Simulation summary

[rev-vdW-DF2] NbSnSe2Te2 in P2/m, #10, -3% (001) biaxial strain: density of states within about 0.2 eV of the Fermi level = 0.462 states/eV per atom, energy relative to the unstrained cell = 11.76 meV/atom, mean in-plane stress, positive in tension = -2.334 GPa